Computed values

Formula, Symmetry, Case, Method, Surface enhancement of the magnetic moment of the most magnetic element [μ_B]
cubic vanadium monoxide (VO), #221, face: (1 0 0), the study of a magnetic slab (r2SCAN), 0.47